DFT results

## Pd3Y electrode on amorphous SiO2
r2SCAN with HSE06 band edges results
remark: a learned potential made the glass; doubtful
ΦBp: 5.129 eV